Calculated properties

Formula  Symmetry  Case  Functional  Remark  Result
reaction IrOBr₃(g) + e⁻ → IrBr₃(g) + O⁻(g)  -  -  PBE0-D3(BJ)//ωB97X-D3(BJ)  not checked against measurements  thermochemical threshold energy at 0 K 2.54 eV
3C-SiC (F-43m) with Bi on 0.926% of the C sites (4.5×10²⁰ cm⁻³)  -  periodic array of neutral dopants, at the undoped r2SCAN lattice, no spin-orbit coupling  LAK on r2SCAN geometries  not checked against measurements  shift on doping of the lowest level into which the conduction band edge splits -0.297 eV; spectral weight of the lowest level into which the conduction band edge splits 31 %; shift on doping of the second-lowest level into which the conduction band edge splits 0.023 eV; spectral weight of the second-lowest level into which the conduction band edge splits 66 %
gaseous CrF5⁺  -  singlet, in loosely held pieces, cation of: chromium pentafluoride  ωB97X-D3(BJ)  a ground state's spin is unsure  Hirshfeld charge on the Cr atom 1.08 e; least positive Hirshfeld charge on one F atom -0.05 e; most positive Hirshfeld charge on one F atom 0.11 e
the reaction Ni(CH3CH(CH2)CH3)(tmeda)Cl* → Ni(tmeda)Cl* + CH3CH(CH2)CH3* on Al/Ni-terminated NiAl(110)  -  tmeda: tetramethylethylenediamine  harmonic transition-state theory on optB88-vdW//rev-vdW-DF2  the same calculation in rev-vdW-DF2 missed its lab check on barriers  log10 of the forward rate constant in s⁻¹ (200 °C) 1.2; log10 of the forward rate constant in s⁻¹ (300 °C) 3.3; log10 of the forward rate constant in s⁻¹ (400 °C) 4.8; log10 of the backward rate constant in s⁻¹ (300 °C, per site at unit coverages) -3.7
amorphous InGaZnO4 of low density (5.24 g/cm³)  -  In atom (bonded to 5 O at 2.05 to 2.23 Å), defect-free, quenched sample 1  LAK on r2SCAN geometries  such values missed their lab check, which had only other elements; a learned potential made the glass  quadrupole coupling C_Q of ¹¹⁵In 202 MHz
[Zn(C₂H₇O₇P₂)(H₂O)₄]⁺ cation in water  -  octahedral, singlet, ligand bound by 2 phosphoryl O, protonated at alcohol O and phosphoryl O ×3; ligand, in any protonation state: 1-hydroxyethane-1,1-diphosphonate  ωB97M-V/SMD//B3LYP-D4 with no outer waters  -  lowest Wiberg bond order from Zn to the ligand's phosphoryl O 0.11; highest Wiberg bond order from Zn to the ligand's phosphoryl O 0.13; lowest Wiberg bond order from Zn to water 0.08; highest Wiberg bond order from Zn to water 0.12
an interstitial H2 molecule in amorphous In-Ga oxide (In:Ga = 1:2)  -  -  HSE06  a learned potential made the glass; not checked against measurements  standard deviation over sites beside voids of the lowest single-hop barrier (charge 0, from H2 to one H on metal and a hydroxyl) 0.19 eV; standard deviation over sites beside voids of the lowest single-hop barrier (charge 0, H2 moves to another place) 0.54 eV
LaCl₃ (bulk)  P63/m  etch reaction LaCl3(s) + 3 Hacac(g) → La(acac)3(g) + 3 HCl(g)  ωB97M-V//r2SCAN+rVV10  only r2SCAN+rVV10 has a lab check's verdict  overall reaction energy per atom removed 2.67 eV
a shorted capacitor of wurtzite Al0.67Sc0.33N (0001) between Al(111) electrodes  -  8 cation planes thick, ordered alloy with zigzag chains of the rarer cation, fcc Al strained to fit the film, abrupt single-domain model, with 1/3 O added for each outermost cation at its top interface, polarized toward the top interface  LDA on r2SCAN+rVV10 geometries  not checked against measurements; an electrode reconstructed  out-of-plane electric field in the film (negative if it opposes the polarization) -0.7 MV/cm
the gas-phase reaction AsH2(OEt) → AsH2 + OEt  -  -  a collision-limit estimate on PBE0-D3(BJ)  not checked against measurements  log10 of an upper bound on the high-pressure rate constant in s⁻¹ (200 °C) -9.7; log10 of an upper bound on the high-pressure rate constant in s⁻¹ (300 °C) -4.7; log10 of an upper bound on the high-pressure rate constant in s⁻¹ (400 °C) -1.1
gaseous AlMe2F  -  name: fluorodimethylaluminium  binary-encounter-Bethe (BEB) theory on Hartree-Fock orbitals with an ωB97M-V threshold  not checked against measurements  electron-impact ionization rate coefficient (Maxwellian electrons, kT = 2 eV) 1.4e-16 m³/s; electron-impact ionization rate coefficient (Maxwellian electrons, kT = 3 eV) 1.4e-15 m³/s; electron-impact ionization rate coefficient (Maxwellian electrons, kT = 5 eV) 1e-14 m³/s; electron-impact ionization rate coefficient (Maxwellian electrons, kT = 10 eV) 5.9e-14 m³/s
NH₃ adsorbed on fluorinated bixbyite Y₂O₃(111) with 9.3 F per nm²  -  0.52 intact molecules per nm²  r2SCAN+rVV10  one of several forms of this termination  net Bader charge on the adsorbate 0.07 e; vacuum level shift on adsorption -0.42 eV
RuAl  Pm-3m  (3 3 -1) surface, unreconstructed, vicinal to (110), lowest-energy edge termination in PBEsol at midway chemical potentials, whose least coordinated atom is Al with 7 neighbours, with 0.5 more Al atoms per period than the crystal and its terraces would have  r2SCAN+rVV10 on rescaled PBEsol geometries  not checked against measurements  work function 4.8 eV
amorphous InGaZnO_x (In/Ga/Zn molar ratio 1/3/6)  -  O atom (bonded to 2 In and 1 Zn; 2.70 Å from the defect) at interstitial H (charge -1; as H on metal; nearest metals Zn at 1.7 Å, In at 1.8 Å, In at 2.7 Å, Zn at 3.3 Å and In at 3.4 Å)  r²SCAN  not checked against measurements; a learned potential made the glass; usually not the lowest form at this charge; without the cell's charged background, about 0.2 eV higher per unit of positive charge; with the core hole its sign may differ  initial-state O 1s binding-energy shift (relative to its element's mean in the defect-free film) -0.62 eV; initial-state O 1s binding-energy shift (relative to the same atom without the defect) -0.28 eV
the aqueous cleavage of the Si-O bond of Si(OH)2F-OSi(OH)3 (a cluster model of SiO2) by H3PO4 with H3O⁺  -  3 further explicit waters, etchant at 1 mol/L, its parts already together, associative path  PBE0-D3(BJ)/SMD//B3LYP-D4  this method missed its lab check  Gibbs energy of the reactant complex relative to the separated reactants (25 °C) -7.2 kJ/mol; Gibbs energy of the first transition state relative to the separated reactants (Si-O forms, 25 °C) 40.6 kJ/mol; Gibbs energy of the first intermediate relative to the separated reactants (adduct, 25 °C) 27.2 kJ/mol; Gibbs energy of the second transition state relative to the separated reactants (H transfer, 25 °C) 50.7 kJ/mol; Gibbs energy of the second intermediate relative to the separated reactants (adduct, 25 °C) 45.9 kJ/mol; Gibbs energy of the third transition state relative to the separated reactants (Si-O breaks, 25 °C) 46.7 kJ/mol
CH₃OH adsorbed on Mo(110) in the presence of 1.7 preadsorbed ethylbenzene molecules per nm²  -  1.75 nm² cell, PhEt: ethylbenzene  rev-vdW-DF2  the search may have missed a lower arrangement of the layer  shortest bond from adsorbate O to surface Mo 2.32 Å; C-H bond length within the adsorbate 1.10 Å; C-O bond length within the adsorbate 1.45 Å; O-H bond length within the adsorbate 0.99 Å
amorphous TiO₂ with 4.1 OH/nm²  -  tricarbonyl(trimethylenemethane)ruthenium adsorbed on a full inhibitor layer of 3-hexyne (bound by hexyne + H* → C6H11*; 2.7 per nm²), A = 1.46 nm² per cell  optB88-vdW//r2SCAN+rVV10  not checked against measurements; one patch of a glass that a learned potential made  molecular adsorption energy (negative if bound) -0.66 eV
Cu (111), bare  -  SiH2I2 adsorbed on a full inhibitor layer of aniline (bound by aniline → C6H6N* + ½ H2; 5.4 per nm²), surface cell area 1.48 nm², p = 10 Pa  transition-state theory on optB88-vdW//r2SCAN+rVV10  not checked against measurements; with estimated vibrations  log10 of the equilibrium fractional coverage by the intact molecule, ignoring reactions (400 °C) -10.6
short-circuited TaN(111)/Al₀.₆₇Sc₀.₃₃N(0001)/TaN(111) capacitor with a wurtzite film and Ta-terminated electrodes  -  8-cation-layer film, minority cations ordered in zigzag chains, NaCl-type TaN electrodes strained to the film's lattice, monodomain, sharp interfaces  PBEsol on r2SCAN+rVV10 geometries  not checked against measurements; the electrode is strained by up to 5.4%; a band edge is near the Fermi level in r2SCAN+rVV10, so carriers may spill into the film  out-of-plane electric field in the film (negative if it opposes the polarization) -3.8 MV/cm
unsupported 3-cation-layer (110) slab cleaved from ferroelectric o-HfO₂ (Pca21)  -  polar axis along c, clean surfaces  one-shot HSE06 on r2SCAN+rVV10 orbitals and geometries  not checked against measurements; it may have no barrier to the lower form; only metastable; the k-mesh can miss a band edge  ionisation energy (mean of both faces) 5.89 eV; electron affinity (mean of both faces) 1.71 eV; calculated band gap (counting any surface states) 4.2 eV
NbP  I41md  free-standing 0.78 nm diameter [100] nanowire, 10 atoms per repeat, as Nb5P5, 300 K, current along the wire  PBEsol + non-self-consistent spin-orbit coupling on rescaled r2SCAN geometries  not checked against measurements  ballistic conductance 3.28 G₀; ballistic conductance per cross-sectional area 0.538 ×10¹⁵ S/m²; ratio to the bulk's ballistic conductance per area 9.24; ratio to the bulk's conductivity (at the same constant relaxation time) 8.32
the reaction Al(CH3CH(CH2)CH3)I* → Al(CH3CH(CH2)CH3)* + I* on Al-terminated Al3Ti(110)  -  -  r2SCAN+rVV10//rev-vdW-DF2  this method puts whole depositions too far uphill  reaction energy (each species adsorbed separately) 0.11 eV
transition state of the gas-phase ligand exchange MoH2Cp2 + Al(C2H5)3 → MoH(C2H5)Cp2 + AlH(C2H5)2  -  singlet PES  ωB97X-D3(BJ)  -  Al-H distance (forming bond) 1.62 Å; Al-H Mayer bond order (forming bond) 0.70
dimerized (100) surface of Si₀.₅Ge₀.₅ with (2×1) periodicity and one hydrogen atom adsorbed on each dimer atom  -  C atom (bonded to H, C and N; one of 2 alike) of intact adsorbed 1,3-dimethylimidazol-2-ylidene, at a coverage of 0.82/nm²  HSE06 ΔSCF on r2SCAN+rVV10 geometries  one random arrangement of the alloy; at best metastable, as a reacted form is lower; a bond of the surface opens; less sure, as electrons probably drifted into a level that the hole pulls down  core-level C 1s binding energy (from the vacuum level of the adsorbate-free surface, calibrated to one measured line) 291.75 eV
solid Cu4(hmds)4  -  molecular crystal, sp. gr. P2/c, Z(primitive) = 2  rev-vdW-DF2  -  mean Cu-N bond length 1.915 Å; mean bridged Cu-Cu distance 2.644 Å; shortest intermolecular H-H contact 2.18 Å; shortest intermolecular C-C contact 3.44 Å; shortest intermolecular C-H contact 2.94 Å
Rh₂Si(1 0 0) surface  Pnma, orthorhombic  outer planes as cut: Rh/Rh/Rh/Si at depths of 0.0/0.3/1.0/1.3 Å, axes: 5.5 × 3.9 × 7.4 Å  r2SCAN+rVV10//rev-vdW-DF2  not checked against measurements  work function 4.3 eV
W (110), bare  -  reaction MoCp2H2 → C10H11Mo* + H* (by C-H scission; MoCp2H2 = bis(cyclopentadienyl)dihydridomolybdenum) at a full inhibitor layer of acetylacetone (enol) (bound by Hacac → C5H7O2* + ½ H2; 2.7 per nm²), surface cell area 1.48 nm², p = 10 Pa  transition-state theory on r2SCAN+rVV10  not checked against measurements; the inhibitors move aside, over an unknown barrier; with estimated vibrations  Arrhenius activation energy of the reaction from the adsorbed state (250 °C) 2.37 eV; log10 of the prefactor of the reaction from the adsorbed state in s⁻¹ (250 °C) 12.0; log10 of the rate constant of the reaction from the adsorbed state in s⁻¹ (250 °C) -10.8; log10 of the reverse rate constant in s⁻¹ (250 °C) 5.9; log10 of the reaction probability per collision (250 °C) -23.4
[La(NH₃)(OH)(H₂O)₇]²⁺(aq)  -  tricapped trigonal prismatic, singlet  B3LYP-D4/C-PCM with 12 explicit outer waters  -  mean bond length from La to ammonia 2.729 Å; mean bond length from La to hydroxide 2.520 Å; mean bond length from La to water 2.703 Å; number of hydrogen bonds donated to the outer waters 13; number of hydrogen bonds accepted from the outer waters 6
hydrogenated amorphous silicon carbon nitride (SiCN:H) with 39 at.% H (model composition Si₃₆N₂₂C₂₈H₅₄)  -  reaction Si-C + HBr → Si-Br + H-C of one molecule with one Si-C bond, at one 1.92 Å Si–C linkage selected for a low-energy saddle point, target Si bonded to 2 N and 2 C, leaving C to 1 H and 3 Si, with Si–C–X angles of 93°, 102° and 146°  PBE0-D3(BJ) on r2SCAN+rVV10 geometries  the glass is a bond-switching model  calculated gap of the cell at Γ (before the molecule comes) 5.49 eV; calculated gap of the cell at Γ (with the molecule beside it, before it reacts) 5.54 eV; calculated gap of the cell at Γ (in the product) 5.20 eV
gaseous LaCp3(NH2Me)  -  -  PBE0-D3(BJ)  -  dipole moment 4.00 D; HOMO energy -5.67 eV; calculated HOMO-LUMO gap 5.02 eV; zero-point energy 833.1 kJ/mol; standard entropy at 298 K 591 J/(mol K); harmonic wavenumber of the strongest infrared band 776 cm-1
Sr-substituted polar orthorhombic Hf₀.₅Zr₀.₅O₂ with Sr on 3.12% of cation sites and 1.56% of the O sites vacant to compensate it  -  (001) film, -1% biaxial strain, one Zr₁₆Hf₁₅SrO₆₃ SQS  r²SCAN  not checked against measurements  mean static permittivity (at fixed strain) 22.9; static permittivity normal to the film (at fixed strain) 24.9; mean optical permittivity 4.83; static permittivity along the long axis a (at fixed strain) 20.1; static permittivity along b (at fixed strain) 23.8; static permittivity along the polar axis c (at fixed strain) 24.9
As₂Se₃  C2/m, monoclinic  Cu_As, 4i site, CN = 6 (Se), mean d = 2.68 Å  r2SCAN+rVV10  a lower state may be missing; the spin is unsure  unpaired electrons (charge -4) 0.0